Computed values

According to DFT (LDA), a 2D sheet of GeSb₂Te₄ (+1% uniaxial strain along the shortest lattice vector) (remark: doubtful) has an electron affinity of 4.98 eV.

According to N12, MnGe₄Se₅ (I4, #79) (remark: not the ground state; without LO-TO splitting) has a highest zone-center phonon frequency of 162 cm⁻¹.

At the DFT-PBEsol level, the strontium lead selenide SrPb₂Se₃ (Immm, #71) shows a mean electron effective mass of 0.20 electron masses.

According to DFT-PBEsol, MgTe (P42/mnm) (-1% uniaxial strain along [100]) has a median energy of the optical transitions of 4.905 eV, an energy relative to the unstrained cell of 0.035 meV/atom and a uniaxial stress, positive in tension of -0.037 GPa.

According to MACE-MPA-0 (machine-learned potential), the Ru-Co-Ag compound RuCo₆Ag₃ (P3m1, #156) has a shear modulus (Hill average) of 60.90 GPa, a Young's modulus (Hill average) of 161.1 GPa, an elastic constant C11 of 278.3 GPa, an elastic constant C12 of 130.8 GPa, an elastic constant C13 of 77.67 GPa and an elastic constant C33 of 248.0 GPa.

According to DFT-PBEsol, the Ni-Mg compound Ni₇Mg (Fm-3m, #225) (ε_biax = +1% in the (001) plane, all other strains zero) has an energy relative to the unstrained cell of 2.593 meV/atom and a mean in-plane stress, positive in tension of 3.883 GPa.

At the SCAN level, the magnesium platinum boride Mg₂Pt₄B (Cmmm, #65) shows a density of states within about 0.2 eV of the Fermi level of 0.296 states/eV per atom.

According to DFT-PBEsol, KNaZnO2 (C2/m) has a formation energy of -1.35 eV per atom.

According to DFT-PBEsol, orthorhombic SrSnO₃ (Pnma, #62) (+3.6% [001]/[010] shear strain) has a hole mass (harmonic mean over directions) of 1.890 m_e, an energy relative to the unstrained cell of 4.268 meV/atom and a shear stress of 2.859 GPa.

According to OFR2, the V-Pd compound V₂Pd₃ (I4/mmm, #139) (+3% strain applied along the [110] axis) has a density of states within about 0.2 eV of the Fermi level of 1.017 states/eV per atom.

At the DFT-PBEsol level, the Mn-Au-Ag compound MnAu₆Ag₂ (C2/m, #12) shows a net magnetic moment of 0.47 μB per atom.

At the DFT (r2SCAN) level, Sr₄Ga₆O₁₂S (I-43m, #217) (using the Sr₄Al₆O₁₂S cell parameters) shows a calculated band gap of 3.35 eV.

According to DFT (r2SCAN), MnCoAl2 (P4/mmm) (remark: doubtful) has a formation energy of -0.33 eV per atom.

According to BLYP, NiAs-type NbS (P6₃/mmc, #194) (at 5 GPa) has a density of states within about 0.2 eV of the Fermi level of 0.737 states/eV per atom and a mean Fermi velocity of 4.783 10⁵ m/s.

At the DFT (LDA) level, In7GaSe4S4 (P3m1) shows a calculated band gap of 0.42 eV.

At the r2SCAN+SOC level, CaBePH (P3m1, #156) shows a volume of 13.6 Å³ per atom.

According to rVV10, CCl₃F₃Ge (C2/m, #12) (+2% strain applied along the [100] axis) has an energy relative to the unstrained cell of 0.403 meV/atom and a uniaxial stress, positive in tension of 0.307 GPa.

At the hybrid DFT (HSE06) level, the lead magnesium oxide Pb₃MgO (Pm-3m, #221) (remark: doubtful) shows a density of states within about 0.2 eV of the Fermi level of 0.335 states/eV per atom.

According to rev-vdW-DF2, CuSiO₃ (Pmma, #51) (ε_biax = -2.4% in the (001) plane, all other strains zero) (remark: not the ground state; doubtful: the gap is so narrow that the bands may be inverted) has a hole mass (harmonic mean over directions) of 2.169 m_e.

At the EAM (force field) level, Ni3Co (P63/mmc) (-1.2% biaxial strain in the (0001) plane) shows a volume of 10.8 Å³ per atom.

According to DFT (r2SCAN), Al4ZrGeS10 (Amm2) has a formation energy of -1.01 eV per atom.

According to PET-MAD-S 1.6 (machine-learned potential), the Ba-Sr-Pd compound BaSr₃Pd (I4mm, #107) has a bulk modulus of 14 GPa.

At the hybrid DFT (HSE06) level, the V-Mo-Fe compound V₆MoFe (Pm-3, #200) shows a density of states within about 0.2 eV of the Fermi level of 0.625 states/eV per atom.

According to SevenNet-l3i5 (machine-learned potential), YScCu2O4 (P-3m1) (-3.6% biaxial strain in the (0001) plane) has an energy relative to the unstrained cell of 20.40 meV/atom and a mean in-plane stress, positive in tension of -6.650 GPa.